DFT results

[GW (G0W0@LDA)] rutile GeO2: computed minimum vertical band gap = 3.079 eV [observed: band gap = 4.6 eV (rutile)]
[GFN1-xTB (tight binding)] SnSi4C5 (P3m1): computed minimum vertical band gap = 2.495 eV
[HSE06@PBE] Mo2SeS3, sheet, -0.8% uniaxial strain along a shortest lattice vector: computed minimum vertical band gap = 2.267 eV
[PBE0@PBE] Rb2GeS3 (C2/m), (100) biaxial strain, ε = +1%: computed minimum vertical band gap = 4.112 eV